Computed values

When Ag3Cl2Br in I4/mmm is calculated with GFN1-xTB (tight binding), the elastic constant C13 is 40.38 GPa, the elastic constant C33 is 96.60 GPa, the elastic constant C44 is 0.57 GPa, the VRH Poisson's ratio is 0.446, the longitudinal acoustic velocity (polycrystalline average) is 3.418 km s⁻¹ and the transverse sound velocity vt of the polycrystalline aggregate is 1.066 km s⁻¹.

We ran DFT-PBE on Be2Zn2S3Se in P3m1 and found that its elastic constant C13 is 39.83 GPa, its elastic constant C33 is 165.8 GPa, its elastic constant C44 is 33.08 GPa, its VRH Poisson's ratio is 0.277, its longitudinal acoustic velocity (polycrystalline average) is 5.817 km s⁻¹ and its transverse sound velocity vt of the polycrystalline aggregate is 3.232 km s⁻¹.

When TaRuCoAl in P4mm is calculated with DFT-PBEsol, the elastic constant C13 is 150.6 GPa, the elastic constant C33 is 392.6 GPa, the elastic constant C44 is 88.72 GPa, the directionally averaged bare plasma frequency is 3.703 eV, the ωp (basal plane) is 4.316 eV and the mean ρ0 × λ over crystal directions is 13.42 10⁻¹⁶ Ω m².

We ran DFT-PBE on MoTiSi2 in P-6m2 and found that its elastic constant C13 is 141.9 GPa, its elastic constant C33 is 305.2 GPa, its elastic constant C44 is 132.4 GPa, its VRH Poisson's ratio is 0.287, its longitudinal acoustic velocity (polycrystalline average) is 6.917 km s⁻¹ and its transverse sound velocity vt of the polycrystalline aggregate is 3.782 km s⁻¹.